{"formula": "ilmenite-type magnesium titanium trioxide (10-11)", "case": "thickness t = 16.7 Å", "xc": "LDA", "valence band maximum below the vacuum level [eV]": 6.6}
{"formula": "monoclinic elemental silicon (110)", "sg": "C2/m", "case": "10.8 Å film with H-terminated surfaces", "xc": "HSE06", "valence band maximum below the vacuum level [eV]": 5.7}
{"formula": "trigonal CuLaS2 (11-20)", "sg": "P3m1", "case": "thickness t = 10.1 Å", "xc": "r2SCAN", "valence band maximum below the vacuum level [eV]": 4.1}
{"formula": "monoclinic NbBiBa2O6 (010)", "sg": "C2/m", "case": "thickness t = 9.0 Å", "xc": "HSE06", "valence band maximum below the vacuum level [eV]": 4.7}